At the harmonic transition-state theory on optB88-vdW//rev-vdW-DF2 level, the Langmuir–Hinshelwood step cyclo[C(C(C)(CH$_3$))CHCC(CH$_2$)CHCH](a) + O(a) → cyclo[C(C(C)(CH$_3$))CCC(CH$_2$)CHCH](a) + OH(a) over Ru(0001) (remark: the same calculation in rev-vdW-DF2 missed its lab check on barriers; the barrier may be too low, as DFT didn't follow the whole path) shows a log10 of the site-normalized forward rate constant in s⁻¹ at unit coverages, 200 °C of -5.4, a log10 of the site-normalized forward rate constant in s⁻¹ at unit coverages, 300 °C of -2.0, a log10 of the site-normalized forward rate constant in s⁻¹ at unit coverages, 400 °C of 0.3 and a log10 k$_b$ (s⁻¹ per site, unit coverages) at 300 °C of 4.6.

At the harmonic transition-state theory on rev-vdW-DF2 level, the elementary step *SiH$_2$Cl$_2$ → *SiH$_2$Cl + *Cl on Si-terminated C54-TiSi$_2$(111) in the presence of 3.7 preadsorbed N(CH$_3$)$_2$ per nm² (1.36 nm² of surface per periodic cell) (remark: this method missed its lab check on clean surfaces' barriers; an adsorbed state may be short-lived; it may split as it lands; the layer rearranges into a higher form than its reference, and a lower one may exist) shows a base-10 logarithm of the forward reaction rate constant in s⁻¹ at 200 °C of 1.2, a base-10 logarithm of the forward reaction rate constant in s⁻¹ at 300 °C of 3.0 and a base-10 logarithm of the forward reaction rate constant in s⁻¹ at 400 °C of 4.2.